{"compound": "cubic cadmium sulphide", "space_group": "#216", "method": "DFT (LDA)", "calculated lowest direct bandgap [eV]": 0.781, "experimental value": "band gap 2.4 eV (zincblende, 300 K, direct)"}